Crystal & System & Functional & Remark & Result \\
\hline
HCHO adsorbed on amorphous Al2O3 with 7.2 OH per nm² & coverage 0.90 per nm², intact & r2SCAN+rVV10 & not checked against measurements; one small patch, and a learned potential made the glass; the surface is metastable, as it has a lower form; at best metastable, as a reacted form is lower in r2SCAN+rVV10 & adsorption energy (negative if bound) -0.93 eV \\
IrH adsorbate on the Al/Ir-terminated IrAl(110) facet & - & rev-vdW-DF2 & - & net atoms-in-molecules (AIM) charge of the adsorbate -1.09 e; ΔWF on adsorption, 1.02 nm² per adsorbate 0.12 eV; highest harmonic wavenumber of the adsorbate 2047 cm-1 \\